Simulation summary

Within PBEsol at r2SCAN's lattice, the Al-Al pair (Al_Si–Al_Si) in tetragonal HfSiO4 (hafnium(IV) silicate) [I4_1/amd] (charge 0, C1 symmetry, atom: the defect's Al, with 4 O as neighbours) is found to have a single-atom (Einstein) wavenumber (stiffest axis, with all other atoms held) of 685 cm-1. Within LC-ωPBE-D3(BJ)/SMD//B3LYP-D4 with no outer waters, the aqueous reduction half-cell reaction [TiF3(OH)(H2O)2] + H⁺ + e⁻ ⇌ [TiF3(H2O)3] (remark: the same calculation in ωB97M-V/SMD missed its lab check; the method's mean absolute error on like measurements is 0.44 V) is found to have a standard reduction potential vs SHE of 0.01 V.